First-principles data

compound & space group & system & functional & remark & result \\
\hline
cubic Ba2TiMoO6 & No. 225 & - & DFT (r2SCAN) & - & lattice parameter a 8.035 Å \\
Hf4GeC2P & P-6m2 & (11-20) surface, 8.3 Å film & HSEsol & - & mean density of states in a window of roughly ±0.2 eV centred on E$_{F}$ 0.245 states/eV per atom \\
tetragonal YMnGe & P4/nmm & - & DFT (r2SCAN) & doubtful & VRH shear modulus G 62.74 GPa; Young's modulus (Voigt–Reuss–Hill average) 150.7 GPa; elastic stiffness c11 153.0 GPa; elastic stiffness c12 61.84 GPa; elastic stiffness c13 40.21 GPa; elastic stiffness c33 166.6 GPa \\
monoclinic La$_{3}$In$_{2}$Ga$_{2}$ (010) surface & C2/m & 10.4 Å film & r2SCAN+SOC & - & mean density of states in a window of roughly ±0.2 eV centred on E$_{F}$ 0.846 states/eV per atom \\